{"formula": "BaSiN2", "sg": "Cmce, No. 64", "xc": "r2SCAN+rVV10", "mass density [g/cm^3]": 5.33, "energy relative to competing phases [meV/atom]": -134, "energy of cohesion [eV/atom]": 5.61}
{"formula": "Fe47CuGe16", "sg": "I4/mmm", "xc": "r2SCAN meta-GGA", "mass density [g/cm^3]": 8.11, "energy relative to competing phases [meV/atom]": 6, "energy of cohesion [eV/atom]": 4.52, "D(EF) [per eV per atom]": 0.36}
{"formula": "K2NiF4-type Ca2SiO4", "measured": "Ca2SiO4 (β, P21/c): density 3.27 g/cm³ (298 K)", "xc": "r2SCAN+U", "mass density [g/cm^3]": 3.86}
{"formula": "Ba5Ti2N6", "sg": "P-1, No. 2", "xc": "r2SCAN meta-GGA", "mass density [g/cm^3]": 5.51, "energy relative to competing phases [meV/atom]": -51, "energy of cohesion [eV/atom]": 4.95}
{"formula": "Ca9Sn3O2", "sg": "P-3m1, No. 164", "xc": "r2SCAN meta-GGA", "mass density [g/cm^3]": 3.56, "energy relative to competing phases [meV/atom]": 20, "energy of cohesion [eV/atom]": 3.88}
{"formula": "Ba3Au2", "sg": "R-3", "xc": "r2SCAN+rVV10", "mass density [g/cm^3]": 7.25, "energy relative to competing phases [meV/atom]": -13, "energy of cohesion [eV/atom]": 3.49, "D(EF) [per eV per atom]": 0.83}
{"formula": "TiV6W5", "sg": "Immm, No. 71", "xc": "r2SCAN meta-GGA", "mass density [g/cm^3]": 12.14, "energy relative to competing phases [meV/atom]": 17, "energy of cohesion [eV/atom]": 6.10, "D(EF) [per eV per atom]": 0.95}
{"formula": "Ti5Os", "sg": "Cmmm, No. 65", "xc": "r2SCAN meta-GGA", "mass density [g/cm^3]": 7.28, "energy relative to competing phases [meV/atom]": 30, "energy of cohesion [eV/atom]": 5.52, "D(EF) [per eV per atom]": 1.10}